Computed values

r2SCAN predicts that rhombohedral Sc2Ni3Si (No. 166) has a mean Bader basin volume V_Bader of Sc of 10.5 Å3, a mean Bader basin volume V_Bader of Ni of 15.0 Å3 and a mean Bader basin volume V_Bader of Si of 15.7 Å3.

r2SCAN predicts that orthorhombic Sc6Zn2Ga (No. 71) has a 400–700 nm absorption cross section per volume of a sphere in water in the small-particle limit of 23 μm²/μm³ and a 700–1350 nm absorption cross section per volume of a sphere in water in the small-particle limit of 5.2 μm²/μm³.

r2SCAN predicts that orthorhombic BaSrSn3 (No. 63) has an average partial charge on barium by Bader partitioning of 1.28 e, an average partial charge on strontium by Bader partitioning of 1.35 e and an average partial charge on tin by Bader partitioning of -0.88 e.

r²SCAN+U shifted to the HSE06 gap gives orthorhombic Rb2CoPdO4 (No. 38) a calculated energy difference ΔE (absorption onset minus band gap) of 0.02 eV, a photon energy hν at the 10 per micron onset of direct absorption of 2.35 eV, an absorption coefficient at 589 nm from direct transitions of 0.00 per μm and an ideal PCE at 0.5 μm absorber thickness (direct transitions only) of 14.3 %.